Computed values

Formula	Symmetry	Functional	Remark	ω_max(Γ) [cm-1]
orthorhombic CsTe3YZn	Cmcm, #63	r²SCAN+rVV10	without LO-TO splitting	198
monoclinic LaO6RuSrZn	Pc, #7	DFT (r2SCAN)	without LO-TO splitting	711
Ag2Ga2Te3S	C2	HSEsol	without LO-TO splitting	331
monoclinic N3Na3W	Cc, #9	DFT (r2SCAN)	without LO-TO splitting	1002
trigonal Ba8Nb4O24Ti3	P-3m1, #164	r²SCANh	without LO-TO splitting	879
rhombohedral Li4NbO12Ta3	R3, #146	r²SCANh	without LO-TO splitting	927
tetragonal tribarium silicate (Ba3SiO5)	I4/mcm, #140	hybrid DFT (HSE06)	without LO-TO splitting	905
monoclinic Ca2O5W	P2_1/c, #14	hybrid DFT (HSE06)	without LO-TO splitting	892
tetragonal GaO6SbSr2	I4/m, #87	DFT (r2SCAN)	without LO-TO splitting	778
monoclinic BiCdClO2	P2_1/m, #11	r²SCAN+D4	without LO-TO splitting	570
AgMgGaSe3	I-42d	r²SCAN+rVV10	without LO-TO splitting	324
orthorhombic O8SnTi3	Cmmm, #65	r²SCANh	without LO-TO splitting	815
monoclinic CsLuRb2Te3	C2/m, #12	HSEsol	without LO-TO splitting	175
rhombohedral lanthanum gallate	-	DFT (r2SCAN)	without LO-TO splitting	712
tetragonal Mg4SeTe3	P-4m2, #115	r²SCAN+rVV10	without LO-TO splitting	299
monoclinic Cu2In2S5Zn	Cm, #8	DFT (r2SCAN)	without LO-TO splitting	351